Computed values

crystal & space group & system & method & remark & result \\
\hline
magnesium copper fluoride Mg$_2$CuF$_8$ & #12 & - & DFT (PBEsol) & - & lattice constant a 8.963 Å; lattice constant b 6.640 Å; lattice constant c 4.110 Å; density 3.610 g/cm³; mean distance to the nearest neighbour 1.902 Å; β of the conventional cell 96.55 ° \\
RuLaBa$_{2}$O$_{6}$ & R-3, #148 & $\mathrm{Al_{Ru}}$ defect, 1-in-4 replacement & DFT (r2SCAN) & not the ground state & lattice constant a 6.058 Å; lattice constant c 14.68 Å; mean distance from the doped site to its 6 nearest neighbours 1.954 Å; change in volume per atom -0.882 % \\
intermetallic Zr$_3$Fe$_4$In & #12 & - & DFT (r2SCAN) & - & lattice constant a 7.673 Å; lattice constant b 4.431 Å; lattice constant c 7.669 Å; density 8.268 g/cm³; mean distance to the nearest neighbour 2.664 Å; mean distance from Zr to its 8 nearest neighbours 2.704 Å \\
Cu$_2$SiTe$_3$ & #9 & substitutional As on the Te site (site 3 of 3), substituted fraction x = 1/18 & DFT (r2SCAN) & - & lattice constant a 7.204 Å; lattice constant b 12.53 Å; lattice constant c 7.214 Å; mean distance from the doped site to its 4 nearest neighbours 2.340 Å; change in volume per atom -1.481 % \\